formula	case	functional	remark	Arrhenius activation energy for desorption of the gaseous product at 250 °C [eV]	log10(k_des/s⁻¹) of the gaseous product at 250 °C
amorphous SiO2 surface bearing 4.1 OH groups per nm²	reaction O-H* + Hf(OtBu)4 → O-Hf(OtBu)3* + tBuOH (Hf(OtBu)4 = tetrakis(tert-butoxo)hafnium) at a full inhibitor layer of acetic acid (bound by AcOH + OH* → C2H3O2* + H2O; 3.4 per nm²), less one molecule per cell,, 1.45 nm² supercell, gas pressure 10 Pa	transition-state theory on ωB97M-V//r²SCAN+rVV10	not checked against measurements; one patch of a glass that a learned potential made; the separated products may be too high; the slab has a lower form; with estimated vibrations	0.62	9.5